compound	space group	theory	shear modulus [GPa]	Young's modulus [GPa]
YB	R-3m	r²SCAN+D4	32	84
tetragonal Sc2Rh4InAl	P4/mmm	DFT-PBEsol	86	222
rhombohedral W2Si3As3SeS3	R3	r²SCAN+D4	21	53
tetragonal Li2HfTiIr2GeSi	P-4m2	DFT-r2SCAN	88	226
triclinic Ca9Sn3Si4O16I8	P1	r²SCAN+rVV10	17	45
PtAsSe	P213	r²SCAN+rVV10	47	125
tetragonal ScSiSe	P4/nmm	DFT-r2SCAN	51	127
monoclinic MgCdZnAs2	P21/m	r²SCAN+rVV10	28	73
cubic NbNOF6	I213	r²SCAN+rVV10	12	31
cubic Ca2MgMoH6	Fm-3m	DFT-r2SCAN	55	133
Ba3Nb2O7	I4/mmm	DFT-r2SCAN	70	179
tetragonal Zn3Sn2P4Te	I-4m2	r²SCAN+rVV10	38	98
cubic Rh4Be3Al	Im-3m	DFT-r2SCAN	121	306
monoclinic ZrTi4Sn3O16	Pc	DFT-r2SCAN	83	217
MgSn2Sb3	P-3m1	DFT-r2SCAN	20	54
trigonal Cs2TiMo3O12	P321	DFT-r2SCAN	6	17